Calculated properties

When cubic ZrSc3Co8Al4 (#221) is calculated with DFT-HSE06 (remark: doubtful: the reference from which the result counts may be unsound), the energy of mixing from ZrCo2Al and ScCo2Al in the Pm-3m structure is -104.8 meV/atom.